First-principles data

crystal & symmetry & functional & D(E) averaged from about 0.4 eV below to about 0.4 eV above E$_{F}$ [states/eV per atom] \\
\hline
Sc$_{2}$NbB$_{6}$ & P6/mmm & WC & 0.182 \\